DFT results

DFT (r2SCAN) gives the CuAu-ordered In₀.₅Ga₀.₅P (001) surface a specific surface energy of 1.01 J m-2.

hybrid DFT (HSE06) predicts that PtZn₂O₃ in P4̄m2, No. 115 has a calculated VBM–CBM gap of 0.26 eV.

DFT (r2SCAN) gives the Sc₅SiSe₄ (001) surface in I4/m, No. 87 a workfunction of 3.12 eV.

DFT (r2SCAN) gives Mo₃Al₂O₈ in P6₃mc, No. 186 (without spin polarization) a formation energy of -2.41 eV per atom.

phonons alone in PBEsol, at 300 K, with spin-orbit coupling predicts that B2 AlRh has a phonon-limited electrical resistivity at room temperature including spin-orbit coupling of 4.45 micro-ohm cm and an electron MFP at room temperature, SOC included of 54.3 nm.

DFT (r2SCAN) gives the Mg₄P₆ON₁₂ (321) surface in I4̄3m, No. 217 (remark: may be polar) a specific surface energy of 2.35 J m-2.

Boltzmann equation in the hybrid HSE06 gives W₄SiO₁₂ in C2/c, No. 15 (temperature: 300) (remark: without scattering by spins, k-mesh untested) an average lattice thermal conductivity at room temperature from the Boltzmann transport equation (HSE06) of 2.37 W m⁻¹ K⁻¹, a smallest eigenvalue of κ_lat (HSE06, phonon BTE, T = 300 K) of 2.19 W m⁻¹ K⁻¹ and a κ_L,max/κ_L,min at room temperature (HSE06, BTE) of 1.15.

DFT (r2SCAN) gives WNb₂Mg₄O₁₂ in R3̄, No. 148 a net spin moment of 0.00 μB/atom.